## monoclinic Cs2CaCu2Cl6 (C2/m)
r²SCAN+rVV10 results
electron density of states mass: 0.50 m_e
effective density of conduction states at 300 K: 8.8e+18 per cm³
distance to the next conduction band: 0.83 eV
hole mass: 6.7 m_e
hole density of states mass: 8.4 m_e
effective density of valence states at 300 K: 6.1e+20 per cm³